DFT results

| Crystal | Space group | Functional | Result |
|---|---|---|---|
| MgTa6Se3 | I4/mmm | r2SCAN+rVV10 | net magnetization 0.0 Bohr magnetons per atom |
| (011)-oriented Ga3Te2Se surface | Cm, no. 8 | r2SCAN+rVV10 | γ_surf 0.5 J m⁻² |
| Cu8HgCd15In7BS32 | P1, no. 1 | r2SCANh | net magnetization 0.0 Bohr magnetons per atom |
| ZrNiGe | P-62m, no. 189 | DFT (r2SCAN) | formation energy from the elements -0.8 eV atom⁻¹ |
| Ta6Au3N2 | P-31m, no. 162 | DFT (r2SCAN) | average volume per atom 15 A^3/atom |
| HfAlSi | Cmcm | DFT (r2SCAN) | formation energy from the elements -0.5 eV atom⁻¹ |
| (010)-oriented Sc4SiTe3 surface | P2/c, no. 13 | DFT (r2SCAN) | work function Φ 3.5 eV |
| (0001)-oriented NaBi12AlTe21 surface | P3, no. 143 | r2SCAN+rVV10 | γ_surf 0.1 J m⁻² |